Calculated properties

LaNiAl [P21/c] by DFT-r2SCAN -> 3p orbital population per Al atom (occupied states) 2.2, occupied Al 3p band centre relative to EF -2.09 eV
GdBCO (Gd-123) by DFT-r2SCAN -> average volume per atom 13.4 Å³/atom
Sr8Ca3 [C2/m, monoclinic] by DFT-r2SCAN -> magnetization 0.037 T, spin polarization at EF -23 %
NaSr3SbO6 [R-3c, rhombohedral] by DFT-HSE06 -> theoretical minimum direct band gap 5.04 eV, theoretical band gap with SOC 4.82 eV, theoretical minimum vertical band gap in the presence of SOC 5.04 eV
Fr2RbGdF6 [Fm-3m, cubic] by DFT-r2SCAN -> 2p orbital population per F atom (occupied states) 5.7, VBM-referenced center of mass of the occupied F 2p partial DOS -1.48 eV
CsClF4 [I4/mcm, tetragonal] by DFT-r2SCAN -> absolute value of the nuclear quadrupole coupling constant of chlorine 149 MHz, position of the highest-frequency peak in the chlorine NQR spectrum 74.7 MHz, main component Vzz of the EFG tensor at F 23.7 ×10²¹ V/m², asymmetry parameter of the electric field gradient at F 0.08
LaMgGe [P4/nmm] by DFT-r2SCAN -> reflectance at a wavelength of 450 nm 54 %, reflectance at a wavelength of 550 nm 51 %, reflectance at a wavelength of 633 nm 52 %, reflectance at a wavelength of 650 nm 51 %
Mg2InTaO6 [R3, rhombohedral] by DFT-r2SCAN -> enthalpy of formation -2.77 eV/atom
YMnTeO6 [C2/c, monoclinic] by r²SCAN+U -> m*_DOS (electrons) 15 m₀, effective density of states for electrons at T = 300 K 1.5e+21 cm⁻³, energy of the next same-spin conduction band above the lowest conduction band 0.00 eV, hole mass 16 m₀, mdh* 16 m₀, Nv at 300 K 1.6e+21 cm⁻³
MnPdTe4 [C2/m] by r²SCAN+rVV10 -> bulk modulus B 48 GPa
Ca2Mg3Ga [R-3m, rhombohedral] by DFT-r2SCAN -> rigidity modulus 24.2 GPa, Young's modulus E 59.3 GPa, negative ratio of transverse to axial strain 0.22, mass per unit volume 2.40 g cm⁻³, B 35.9 GPa, universal anisotropy index (5G_V/GR + KV/KR − 6) 0.40
Pb2ScPaS6 [R3, rhombohedral] by DFT-HSE06 -> theoretical band gap Eg 2.40 eV
BaMgRuGa2 [P4/mmm, tetragonal] by DFT-r2SCAN -> interband ε2 at 3 eV 15, interband ε2 at 5 eV 6.6
Sr2Ti2SbAsOF2 [I4mm, tetragonal] by DFT-r2SCAN -> formation energy relative to the convex hull 0.0 meV/atom, crystal binding energy relative to isolated atoms 5.11 eV/atom, mass per unit volume 5.14 g cm⁻³, ΔEf with SOC -2.562 eV/atom
InW4Se8 [F-43m, cubic] by DFT-r2SCAN -> absolute value of the spin moment μS at the W site (SOC included) 0.15 μ_B, total spin magnetization with SOC 0.89 μB per formula unit
BiSc3S6 [P21/m, monoclinic] by DFT-r2SCAN -> elastic modulus c46 -1.8 GPa
Ba3Pd2Ag3 [Cmcm, orthorhombic] by DFT-r2SCAN -> mean net atomic charge of Ba from Bader analysis 1.26 e, mean net atomic charge of Pd from Bader analysis -0.94 e, mean net atomic charge of Ag from Bader analysis -0.63 e
CH6CaN2O10Re2 [P-1, triclinic] by r²SCAN+rVV10 -> mean net atomic charge of Ca from Bader analysis 1.69 e, mean net atomic charge of Re from Bader analysis 2.94 e, mean net atomic charge of C from Bader analysis 2.06 e, mean net atomic charge of O from Bader analysis -1.02 e, mean net atomic charge of N from Bader analysis -1.30 e, mean net atomic charge of H from Bader analysis 0.53 e
LaPtAgAl2 [P4/nmm] by DFT-r2SCAN -> average volume per atom 20.4 Å³/atom
YCu2Sn [P63/mmc, hexagonal] by DFT-r2SCAN -> resistivity × MFP, worst axis 31.1 ×10⁻¹⁶ Ω m²
C7H8CuIN2O [P-1, triclinic] by r²SCAN+rVV10 -> elastic modulus c11 18.4 GPa, elastic modulus c12 11.6 GPa, elastic modulus c13 6.1 GPa, elastic modulus c22 27.2 GPa, elastic modulus c23 9.2 GPa, elastic modulus c33 21.6 GPa
K2PdBr2Cl2 [Cmmm] by r²SCAN+rVV10 -> main component Vzz of the EFG tensor at K 0.51 ×10²¹ V/m², asymmetry parameter of the electric field gradient at K 0.55, absolute value of the nuclear quadrupole coupling constant of potassium 0.746 MHz, position of the highest-frequency peak in the potassium NQR spectrum 0.392 MHz, main component Vzz of the EFG tensor at Br 37.6 ×10²¹ V/m², asymmetry parameter of the electric field gradient at Br 0.07
K4ThSe4 [C2/m, monoclinic] by DFT-HSE06 -> theoretical band gap Eg 2.71 eV
LiSr2AtO6 [C2/m, monoclinic] by r²SCAN shifted to the HSE06 gap -> index of refraction at 589 nm for light polarized 50° from the c-axis 2.02, real part of the refractive index for E ∥ b at 589 nm 2.03, n(589 nm) at 14° from the a axis 2.05